| Compound | Space group | Case | Method | Remark | Result |
|---|---|---|---|---|---|
| tetragonal FeIrPt6 | No. 139 | (001)-plane biaxial strain: +2% | r2SCAN | - | calculated energy gap 0.00 eV |
| monoclinic ordered Mg0.5Zn0.375Cd0.125S | No. 5 | - | LDA | - | CBM effective mass 0.20 m₀ |
| monoclinic Co3Ni7 | No. 12 | - | EAM (force field) | - | isotropic shear modulus μ (Hill approximation) 78.72 GPa; E_Hill 206.1 GPa; Poisson's ratio from the Hill-averaged bulk and shear moduli 0.309; longitudinal sound velocity v_l (polycrystalline) 5.661 km s⁻¹; transverse elastic wave velocity in the polycrystal 2.975 km s⁻¹; Debye temperature from elastic constants 445.8 K |
| monoclinic Zr5TeS3 | No. 8 | - | r2SCAN | - | formation energy -1.33 eV per atom |
| orthorhombic FeCoSi | No. 62 | +2.4% biaxial strain in (010), no Poisson relaxation | PBEsol | - | magnetization M 0.74 μB per atom |
| triclinic Ta2AgO6 | No. 2 | - | TM | doubtful: it includes the strain energy of another functional's geometry | formation energy -2.18 eV per atom |
| tetragonal AuInS2 | No. 84 | - | LDA | doubtful: it relaxed to a cell whose proportions differ from the given one's by over 8% | formation energy -0.32 eV per atom |
| SnZnSSe | P3m1 | +3% biaxial strain in the (0001) plane, other dimensions held | LDA | - | calculated energy gap 0.47 eV |
| β-mercury sulfide | No. 216 | - | r2SCAN | doubtful: it includes the strain energy of another functional's geometry | total-energy difference E − E_P3221 17.89 meV atom⁻¹ |
| tetragonal CrV2ZnN | No. 123 | using the CrFe2ZnN cell parameters | r2SCAN | doubtful | incompressibility 216 GPa |
| CsRbCaFeH6 | P3m1 | - | PET-OMat-S (machine-learned potential) | - | lowest q = 0 optical phonon frequency ν_opt (minus sign if imaginary) 61.41 cm-1 |
| tetragonal CrCo2PdN | No. 123 | +1.6% [001] uniaxial strain | PET-OMat-S (machine-learned potential) | - | ΔE vs. the undeformed cell 2.019 meV atom⁻¹; tension-positive uniaxial stress 3.491 GPa |